Calculated properties

Task: estimate the transition-state theory on ωB97M-V//r²SCAN+rVV10 result for the reaction N-H* + Ru(tmm)(CO)3 → N-Ru(CO)3(tmm·H)* (Ru(tmm)(CO)3 = tricarbonyl(trimethylenemethane)ruthenium) on aminated m-HfO2(001) (3.8 μ-NH2 and 3.8 μ-OH per nm²) (10 Pa gas pressure, 1.06 nm² cell) (remark: r2SCAN+rVV10 missed its lab check on sticking probabilities; a lower, reacted state exists; the product can fall back, so it assumes a further step that takes 1 s; the slab has a lower form; with estimated vibrations).
Answer: log10 of the net rate per site in s⁻¹ at 150 °C, ignoring competing reactions -14.1, log10 of the net rate per site in s⁻¹ at 250 °C, ignoring competing reactions -13.8, log10 of the net rate per site in s⁻¹ at 350 °C, ignoring competing reactions -13.7 and log10 of the net rate per site in s⁻¹ at 450 °C, ignoring competing reactions -13.5

Q: What does transition-state theory on r²SCAN+rVV10 give for the reaction Ru(EtCp)2 → RuC14H17* + H* (Ru(EtCp)2 = bis(ethylcyclopentadienyl)ruthenium) at a full inhibitor layer of (dimethylamino)trimethylsilane (bound by SiMe3(NMe2) → SiC3H9* + C2H6N*; 0.7 per nm²) on dried amorphous SiO2 with 1.4 × 10¹⁴ free OH/cm² and strained, exposed surface Si (10 Pa gas pressure, 1.45 nm² cell) (remark: not checked against measurements; an unconfirmed saddle; one patch of a glass that a learned potential made; the product can fall back, so it assumes a further step that takes 1 s; the slab has a lower form; with estimated vibrations)?
A: The log10 of the net rate per site in s⁻¹ at 150 °C, ignoring competing reactions is -15.3, the log10 of the net rate per site in s⁻¹ at 250 °C, ignoring competing reactions is -15.0 and the log10 of the net rate per site in s⁻¹ at 350 °C, ignoring competing reactions is -15.2.